Calculated properties

crystal; space group; system; functional; remark; result
wurtzite AlN; P63mc; S on N's site next to Si on Al's site, charge +1, spin 1/2, about Cs symmetry, nucleus: N with 1 Si at 1.78 Å and 3 Al at 1.93 Å, 1.78 Å from the atom with the most spin; DD-PBE0 on HSE06 geometries; -; "¹⁴N isotropic hyperfine coupling constant 27.5 MHz; dipolar hyperfine coupling T of ¹⁴N (A∥ = A_iso + 2T) 1.93 MHz; e²Qq/h (¹⁴N) 1.02 MHz; Voronoi spin population of the atom 0.050 electrons"
sinoite (disilicon dinitride oxide); -; B replacing Si adjacent to P replacing Si, charge -1, spin 1/2, about C1 symmetry, nucleus: N with 1 P at 1.73 Å and 2 Si at 1.73 to 1.74 Å, 1.73 Å from the atom with the most spin; hybrid DFT (HSE06); this charge is never the stable one; "¹⁴N isotropic hyperfine coupling constant 47.2 MHz; dipolar hyperfine coupling T of ¹⁴N (A∥ = A_iso + 2T) 2.78 MHz; e²Qq/h (¹⁴N) -2.84 MHz; quadrupole asymmetry parameter 0.66; Voronoi spin population of the atom 0.074 electrons; Ns↑ − Ns↓ in the atom's PAW sphere 0.015 electrons"
c-boron nitride; -; Mg replacing B adjacent to Mg replacing B, charge 0, spin 1, about C2v symmetry, nucleus: N with 4 B at 1.53 to 1.58 Å, 4.83 Å from the atom with the most spin, mean of 2 alike; r2SCAN on HSE06 geometries; "probably depends on the cell's size; in a test radical the isotropic part was over 25% off the all-electron value"; "¹⁴N isotropic hyperfine coupling constant 2.49 MHz; dipolar hyperfine coupling T of ¹⁴N (A∥ = A_iso + 2T) 1.58 MHz"
β-trisilicon tetranitride; -; Ge replacing Si adjacent to Si on the N site, charge +2, spin 1/2, on the N site with 3 Si at a mean 1.74 Å, about Cs symmetry, nucleus: N with 3 Si at 1.73 Å, 5.39 Å from the atom with the most spin, mean of 2 alike; hybrid DFT (HSE06); -; "¹⁴N isotropic hyperfine coupling constant 1.17 MHz; dipolar hyperfine coupling T of ¹⁴N (A∥ = A_iso + 2T) 0.28 MHz; e²Qq/h (¹⁴N) -2.33 MHz; quadrupole asymmetry parameter 0.08; Voronoi spin population of the atom 0.005 electrons; integrated p spin density inside the atomic PAW sphere 0.003 electrons"